DFT results

compound & case & theory & remark & ΔE_seg for the most stable segregation site, bulk Ir substitutional reference (negative = attractive) [eV] \\
\hline
Sn at the Σ5 (310)[001] symmetric tilt grain boundary in fcc Ir & one solute atom per 0.94 nm² & DFT (PBEsol) & the same calculation in r2SCAN missed its lab check & -1.25 \\